At the r²SCAN ΔSCF on r²SCAN+rVV10 geometries level, an O atom (bonded to C; one of 2 alike) of intact adsorbed CoCp(CO)2 on Ir(111)-(2×2)-O (θ = 1/4, fcc sites) (coverage 0.98 × 10¹⁴ cm⁻²) (remark: its lab check passed, but had no case like this; at best metastable, as a reacted form is lower; a bond of the surface opens) shows a core-level O 1s binding energy (from the Fermi level, calibrated to one measured line) of 531.14 eV.
According to r²SCAN+rVV10, Ge(100)-(2×1), with one H on each dimer atom, after replacing 4.7 H per nm² by Br (1.28 nm² cell) (remark: from a provisional projection) has a mean Br-Ge ICOHP (added Br bonded to 1 Ge) of -5.85 eV and a mean Br-Ge bond order ICOBI (added Br bonded to 1 Ge) of 0.93.
According to ωB97M-V/C-PCM//B3LYP-D4, the NH3-assisted oxidation by H2O2 in water of the Si-Ge bond in a Si(GeH3)3-GeH3 cluster representing SiGe (multi-step oxidation pathway, 3 extra explicit waters, 1 mol L⁻¹ pre-associated etchant) (remark: this method missed its lab check; the change with temperature is unreliable; ωB97M-V's barriers for Ge and SiGe are far above those from measured etch rates) has a log10 of the Eyring rate per bond in s⁻¹ (80 °C, 1 mol/L of preassociated etchant) of -3.4.
According to HSE06 ΔSCF on r²SCAN+rVV10 geometries, an F atom (bonded to W, and to Zr of the surface; one of 3 alike) of intact adsorbed WF6 on hydroxylated m-ZrO2(-111) at a bridging OH coverage of 4.5 nm⁻² (coverage 0.75 × 10¹⁴ cm⁻²) (remark: not checked against measurements; a bond of the surface opens) has a core-level F 1s binding-energy shift (relative to F bonded to W in gaseous WF6) of -3.70 eV.
According to binary-encounter-Bethe (BEB) theory on G0W0 levels//ωB97X-D3(BJ), gaseous HfCp2Br2 (name: dibromobis(cyclopentadienyl)hafnium) (remark: not checked against measurements) has a total electron-impact ionization cross section at 10 eV of 0.684 Å², a total electron-impact ionization cross section at 12 eV of 3.45 Å², a total electron-impact ionization cross section at 15 eV of 8.44 Å², a total electron-impact ionization cross section at 20 eV of 16.8 Å², a total electron-impact ionization cross section at 30 eV of 28.0 Å² and a total electron-impact ionization cross section at 50 eV of 36.1 Å².
At the r²SCAN+rVV10 level, a short-circuited capacitor of tetragonal P4mm PbZr0.5Ti0.5O3(001) with Ir-terminated IrAl(001) electrodes (16 cation planes thick, ending in (Zr,Ti)O2 below and PbO above, ordered alloy, CsCl-type IrAl strained to fit the film, abrupt single-domain model, polarized toward the top interface) (remark: not checked against measurements; the electrode is strained by up to 5.7%) shows an out-of-plane polarization in the film's middle as a share of the bulk's of 100 %.
According to HISS, O interstitial near the interface of noncrystalline SiO2 on noncrystalline InGaZnO4 (model 2) (0.4 Å from interface 2 in a-SiO2, bonded to 2 O for q = +2 and to 1 Si + 2 Zn for q = -2) (remark: one site in one model; includes a wider rearrangement of the stack; the same calculation in HSE06 missed its lab check) has an effective correlation energy U (charge 0) of 0.21 eV.
According to r²SCAN+rVV10//rev-vdW-DF2, the reaction Ni(iPr-amd)2* → Ni(CH3CH(CH3)NC(CH3)NC(CH3)CH3)(iPr-amd)* + H* on Al/Ni-terminated NiAl(110) precovered with 3.0 C2H5 per nm² (1.64 nm² cell, iPr-amd: N,N'-diisopropylacetamidinate) (remark: the same calculation in rev-vdW-DF2 missed its lab check on clean surfaces' barriers) has an activation barrier from the adsorbed reactant of 1.20 eV and an energy of the transition state relative to the gas-phase reactant of -0.22 eV.
At the harmonic transition-state theory on r²SCAN+rVV10//rev-vdW-DF2 level, the reaction Ni(Me-amd)2* → Ni(CH3NC(CH3)NCH2)(Me-amd)* + H* on Ni/Si-terminated NiSi(111) precovered with 2.6 N(CH3)2 per nm² (1.54 nm² cell, Me-amd: N,N'-dimethylacetamidinate) (remark: the same calculation in rev-vdW-DF2 missed its lab check on clean surfaces' barriers; the surface itself rearranges; a bond is so stretched that an adsorbate may be little more than its pieces; the layer rearranges into a higher form than its reference, and a lower one may exist; only an estimate, as no saddle converged; may be too fast, as any rise to the separated fragments isn't counted) shows a log10 of the forward rate constant in s⁻¹ (200 °C) of 0.4, a log10 of the forward rate constant in s⁻¹ (300 °C) of 2.7 and a log10 of the forward rate constant in s⁻¹ (400 °C) of 4.2.
At the r²SCAN-D4 on a saddle from the learned potential OrbMol-v2 level, the oxidative addition reaction MoBr4 + CH4 → MoH(CH3)Br4 in the gas phase (remark: not checked against measurements; DFT didn't confirm this saddle) shows a transition-state electronic energy relative to the separated reactants (triplet path) of 314.1 kJ/mol.
At the r2SCAN level, an O atom (bonded to 2 In and 2 Ga at 1.88 to 2.45 Å) in amorphous phase of In-Ga-Zn-O with 3:2:1 cation stoichiometry (quenched, defect-free, sample ID 4) (remark: such values missed their lab check; a learned potential made the glass) shows a quadrupole coupling C_Q of ¹⁷O of 2.63 MHz and a field-gradient asymmetry η of 0.39.
According to rev-vdW-DF2, CH3CH2I* → CH2CH2I* + H* on Mo(110) precovered with 5.3 Br/nm² (simulation cell of 1.12 nm² in the surface plane) (remark: this method missed its lab check on clean surfaces' barriers; the layer rearranges into a higher form than its reference, and a lower one may exist; the saddle is mainly another motion than the bond's breaking; further bonds break past the saddle) has an activation barrier from the adsorbed reactant of 0.32 eV.
At the ωB97M-V/SMD//B3LYP-D4 level, the Si(OH)-Si + NH2O⁻ reaction in water (Si–Si cleavage, (111)-like corner of the H-capped Si10 cage) (plus 3 explicit H2O, etchant conc. 1 M, proceeding associatively) (remark: this method missed its lab check; no saddle was found, so a constrained structure stands in for it) shows a Gibbs energy of the second transition state relative to the separated reactants (Si-Si breaks, 25 °C) of 8.0 kJ/mol.
At the LAK on r²SCAN geometries level, a Zn atom (bonded to 4 O; 3.94 Å from the defect) at interstitial H (charge +1; as a hydroxyl; nearest metals Ga at 2.4 Å, Zn at 2.4 Å, Ga at 2.7 Å, Ga at 2.7 Å and Zn at 2.9 Å) in amorphous Ga-Zn mixed oxide with a molar Ga-to-Zn ratio of 1:1 (remark: such values missed their lab check; a learned potential made the glass; includes a lasting rearrangement of the glass) shows a quadrupole coupling C_Q of ⁶⁷Zn of 25.4 MHz.
According to harmonic transition-state theory on RPBE//rev-vdW-DF2, the reaction Rh(CH2CHCH2)(CO)2* → Rh(CO)2* + CH2CHCH2* on Rh(111) precovered with 7.9 CO per nm² (1.01 nm² cell) (remark: the barrier may be too high, as the path starts above the reactants' lowest state; the layer rearranges into a higher form than its reference, and a lower one may exist; a lower path may have been missed; may be too fast, as any rise to the separated fragments isn't counted) has a log10 of the reaction probability per collision from the gas (300 °C, if the layer doesn't block it) of -20.8.
At the rev-vdW-DF2 with HSE06 band edges level, I on S's site in Ge4SeS3 in P-1 (an ordered alloy, on the 2i site with 3 Ge neighbours at a mean 2.43 Å, with the pure elements as reservoirs) (remark: not converged with the cell's size; not checked against measurements) shows a formation energy with Fermi level in mid gap of 1.07 eV and a most stable charge with Fermi level in mid gap of 1 e.
At the HSE06 level, the B_C–H complex near the interface between SiO2 and the polar faces of 4H-SiC (at a depth of 3.8 Å in 4H-SiC, measured from interface 1 between its Si face (0001) and SiO2) (remark: one site in one model; not checked against measurements) shows a binding energy (positive if bound) relative to a free H atom (charge 0 before and after) of 2.72 eV, a binding energy (positive if bound) relative to a free H atom (charge -1 before and after) of -0.07 eV, a binding energy (positive if bound) relative to a free H atom (Fermi level at the VBM of 4H-SiC) of 2.72 eV and a binding energy (positive if bound) relative to a free H atom (Fermi level at mid-gap of 4H-SiC) of 1.78 eV.
At the r2SCAN level, the C-Mg pair (C_Si–Mg_Si) in 4H-SiC (4H polytype, -2 charge state, Si site with 4 C neighbors at 1.88–1.89 Å) (remark: such values missed their lab check) shows an initial-state C 1s binding-energy shift from the perfect crystal (one atom 3.1 Å from the defect's centre) of -0.03 eV, an initial-state Si 2p binding-energy shift from the perfect crystal (one atom 3.4 Å from the defect's centre, the lower in value of 2 sorts there) of -0.99 eV, an initial-state Si 2p binding-energy shift from the perfect crystal (one atom 3.4 Å from the defect's centre, the higher in value of 2 sorts there) of -0.64 eV, an initial-state C 1s binding-energy shift from the perfect crystal (one atom 3.5 Å from the defect's centre) of -1.95 eV, an initial-state Si 2p binding-energy shift from the perfect crystal (mean over 2 atoms 4.0 Å from the defect's centre) of -0.56 eV and an initial-state Si 2p binding-energy shift from the perfect crystal (mean over 2 atoms 4.1 Å from the defect's centre) of -0.95 eV.
At the rev-vdW-DF2//r²SCAN+rVV10 level, the etch step CHF3(g) → CF2 (near the surface, with no covalent bond to it) + F (on 2 Ga) + H (on 1 O) (CHF3 breaking its C-F bond) on bare β-Ga2O3(010) (1.37 nm² cell) (remark: not checked against measurements; the surface is metastable, as it has a lower form) shows an adsorption energy before reaction (negative if bound) of -0.51 eV and a reaction energy (from the separated reactants to the product) of -0.03 eV.
At the PBE0-D3(BJ)/SMD//B3LYP-D4 level, the aqueous cleavage of the Si-N bond of Si(NHSiH3)2F-NHSiH3 (a cluster model of silicon nitride) by acetic acid (plus 3 explicit H2O, etchant conc. 1 M, proceeding associatively) (remark: this method missed its lab check) shows a Gibbs energy of the reactant complex relative to the separated reactants (25 °C) of 24.7 kJ/mol, a Gibbs energy of the first transition state relative to the separated reactants (Si-O forms, 25 °C) of 54.8 kJ/mol, a Gibbs energy of the intermediate relative to the separated reactants (adduct, 25 °C) of 26.5 kJ/mol, a Gibbs energy of the second transition state relative to the separated reactants (Si-N breaks, 25 °C) of 48.3 kJ/mol and a Gibbs energy of the product complex relative to the separated reactants (25 °C) of -4.7 kJ/mol.
According to DD-PBE0 on HSE06 geometries, Hf on Y's site next to a vacancy of Y in cubic Y2O3 in Ia-3 (charge -1, spin 1/2, on the Y site with 6 O at a mean 2.28 Å and the Y site with 6 O at a mean 2.28 Å, about C1 symmetry, nucleus: Y with 6 O at 2.23 to 2.32 Å, 2.3 Å from the atom with the most spin) (remark: this charge is never the stable one; the isotropic part lacks core polarization) has an isotropic ⁸⁹Y hyperfine coupling a of 6.53 MHz and an axial ⁸⁹Y hyperfine coupling b (A∥ = a + 2b) of -0.42 MHz.
At the r²SCAN ΔSCF on HSE06 geometries level, an N atom (bonded to 4 Si at 1.85 to 2.07 Å; 3.2 Å from the defect's centre; 5.5 Å into the amorphous Si3N4 from the interface at the N face (000-1) of GaN) at an N vacancy (charge +3; 3.7 Å into the amorphous Si3N4 from the interface at the Ga face (0001) of GaN) in a stack of slab of GaN with Si3N4-covered polar faces (remark: atoms' shifts narrowly missed their lab check; one small model of the interface; includes a wider rearrangement of the stack; a bond of the stack has broken; a lower structure may be missing; includes this model's interface dipole) shows a core-level N 1s binding-energy shift (relative to the mean line inside the GaN without the defect) of 2.33 eV.
According to HSE06, Ga on Si's site next to Ge on Si's site in α-quartz SiO2 in P3221 (charge 0, spin 1/2, about C1 symmetry, nucleus: O with 1 Si at 1.60 Å and 1 Ga at 1.78 Å, 2.75 Å from the atom with the most spin) (remark: HSE06, which gave the structure, may spread the hole too far) has a principal ¹⁷O hyperfine value (smallest in size) of -0.75 MHz, a principal ¹⁷O hyperfine value (middle in size) of -0.93 MHz, a principal ¹⁷O hyperfine value (largest in size) of -29.3 MHz and a core-polarization part of the isotropic ¹⁷O hyperfine coupling of 7.60 MHz.
At the DD-PBE0 on HSE06 geometries level, Al-site Ag (Ag_Al) in wurtzite AlN in P6_3mc (charge -1, spin 1/2, about C3v symmetry, nucleus: Al with 4 N at 1.89 to 1.91 Å, 7.09 Å from the atom with the most spin) (remark: the isotropic part lacks core polarization) shows an isotropic ²⁷Al hyperfine coupling a of 6.98 MHz and an axial ²⁷Al hyperfine coupling b (A∥ = a + 2b) of 1.03 MHz.
At the r²SCAN+rVV10 level, a 3-atom Zn cluster on the bare ZrN(100) surface (lowest total energy among the structures sampled, no cluster-surface reaction) (remark: this method missed its lab check; the program warned about an electronic state) shows an energy to detach one atom as an isolated adatom of 0.29 eV.
According to PBEsol on HSE06 geometries, a Ti interstitial defect (Ti_i) in diamond cubic Si (charge 0, spin 1, about C3v symmetry, nucleus: Ti with 10 Si at 2.43 to 2.78 Å, part of the defect and with the most spin) (remark: transition-metal guests' couplings missed their lab check; the ground state is unsure; the orbital term is left out, and may be large) has an axial ⁴⁷Ti hyperfine coupling b (A∥ = a + 2b) of 1.75 MHz.
According to HSE06 on r²SCAN geometries, an O atom (bonded to 2 In and 1 Ga; 2.82 Å from the defect) at an O vacancy with one H 2.1 Å away (charge -1; as H on metal; the missing O was bonded to 3 Ga; the metals nearest to the vacant site are Ga at 1.7 Å, In at 1.7 Å, Ga at 2.7 Å, Ga at 3.3 Å and Ga at 3.4 Å) in amorphous In-Ga oxide (In:Ga = 1:1) (remark: such values missed their lab check; a learned potential made the glass; metals trap two of the electrons, and in HSE06 such forms are almost never as stable as charge +1; includes a lasting rearrangement of the glass) has a quadrupole coupling C_Q of ¹⁷O of 6.55 MHz.
At the PBEsol level, diffusion of the pair of substitutional S and a vacancy on Ru sites along the coincidence interface of RuAl(110) with Ti(0001) (10:18 coincidence cell, rotation angle 5.3°, Ti strained by -2.2% and -4.2%) (remark: the same calculation in r2SCAN missed its lab check; an idealized interface; metastable, as the host can rebuild around the defect; a path might leave an antisite behind) shows a migration barrier (along [001]) of 3.25 eV and a migration barrier (along [1-10]) of 3.25 eV.
At the transition-state theory with Eckart tunneling on ωB97M-V//ωB97X-D3(BJ) level, the gas-phase protolysis Pt(CH3)CpF2 + HF → PtCpF3 + CH4 (remark: this method missed its lab check on rates) shows a log10 of the reaction probability per collision (100 °C, high-pressure limit) of -34.1, a log10 of the reaction probability per collision (200 °C, high-pressure limit) of -27.6, a log10 of the reaction probability per collision (300 °C, high-pressure limit) of -23.4 and a log10 of the reaction probability per collision (400 °C, high-pressure limit) of -20.5.
According to HSE06 on r²SCAN geometries, an O atom (bonded to 2 In and 2 Zn; 3.98 Å from the defect) at interstitial H (charge +1; as a hydroxyl; nearest metals Zn at 2.4 Å, Zn at 2.5 Å, Zn at 2.5 Å, In at 2.8 Å and Zn at 2.9 Å) in amorphous In-Zn oxide (In:Zn = 2:1) (remark: such values missed their lab check; a learned potential made the glass) has a quadrupole coupling C_Q of ¹⁷O of 2.17 MHz.
At the r²SCAN with HSE06 band edges level, Si-site Pd (Pd_Si) in Si2CN4 in Aea2 (remark: less sure for a partly filled d or f shell; an unsure finite-size correction; the carriers may be the host's own; a charge may not be stable; the host's gap may be too narrow) shows a transition level above valence band (-2/-3) of 4.70 eV and a transition level below conduction band (-2/-3) of 1.08 eV.
At the r2SCAN level, Ga-site Ir (Ir_Ga) in ordered Ga0.25Al0.75P in P-43m (alloy with an ordered atomic arrangement) shows a Bader charge of the Ir atom (defect charge +2) of -0.13 e, a Bader charge of the Ir atom (defect charge +1) of -0.12 e and a Bader charge of the Ir atom (defect charge -1) of -0.17 e.